| compound | space group | functional | modulus of elasticity in shear [GPa] | elastic modulus (E) [GPa] |
|---|---|---|---|---|
| Cd33Br64 | R-3 | r²SCAN+rVV10 | 14 | 37 |
| V2SiO4 | Pmma | r²SCAN+U | 99 | 254 |
| sodium manganese niobium oxide NaMnNbO₃ | #156 | r²SCAN+U | 59 | 156 |
| manganese iridium palladium silicide Mn₄Ir₂Pd₄Si | #107 | r²SCAN | 76 | 198 |